Calculated properties

compound, symmetry, method, lowest ω_opt(Γ) (< 0 if imaginary) [cm⁻¹]
Ag5AlSc2, "R-3m, No. 166", PET-OMat-S (machine-learned potential), 58.27